According to PBE, MnRh4Ga3 in Im-3m has a density of 10.06 g/cm³, a cohesive energy of 4.94 eV/atom and a states at Fermi level of 0.20 per eV per atom.

At the PBE level, NaGeTaO$_{5}$ in C2/c, #15 shows a magnetic moment of 0.00 μB per atom.

According to PBE, Lu4O4SeS in P2/c has a density of 9.01 g/cm³, an energy above competing phases of 5 meV/atom and a cohesive energy of 6.54 eV/atom.

According to r²SCAN+U, RbFeCl4 in Cmcm has a formation energy of -1.43 eV per atom.

According to r2SCAN, KAu3Si in R-3m has a formation energy of -0.27 eV per atom.

At the r2SCAN level, IrCaNa in F$\bar{4}$3m, #216 shows a formation energy of 0.28 eV per atom.

According to r2SCAN, In$_{3}$Sr$_{8}$Li$_{5}$ in Pm$\bar{3}$m, #221 has a formation energy of -0.24 eV per atom.

According to r²SCAN+rVV10, WMn$_{5}$Te$_{8}$ in C2, #5 (remark: the magnetic order is undecided) has a magnetic moment of 1.07 μB per atom.

According to r²SCAN+U, FeCuNa$_{2}$O$_{4}$ in P$\bar{1}$, #2 has a volume of 10.7 Å³ per atom.

According to PBE, Ga$_{4}$Au$_{4}$UCa in P4mm, #99 has a largest atomic moment of 2.57 μB, a magnetisation of 0.00 T, a size of the spin polarisation at Fermi level of 0.0 % and a lead of parallel spins over the best other order of -9 meV per magnetic atom.

According to PBE, HfAl$_{2}$O$_{5}$ in Cmcm, #63 has a magnetic moment of 0.00 μB per atom.

At the r2SCAN level, NpBa$_{2}$CsO$_{6}$ in P2$_{1}$, #4 shows a formation energy of -2.87 eV per atom.

According to r²SCAN+rVV10, NaCu$_{4}$O$_{9}$P$_{2}$Cl in P2$_{1}$/c, #14 has a theoretical band gap of 0.89 eV.

At the r²SCAN+U level, FeRb$_{2}$Cl$_{6}$ in Fm$\bar{3}$m, #225 shows a density of 3.02 g/cm³, an energy above competing phases of 44 meV/atom and a states at Fermi level of 0.51 per eV per atom.

At the HSE06 level, CsCuUTe3 in Cmcm shows a theoretical least direct gap of 1.76 eV.

According to r²SCAN+U, Fe$_{2}$F$_{7}$ in P2$_{1}$, #4 has a formation energy of -2.28 eV per atom.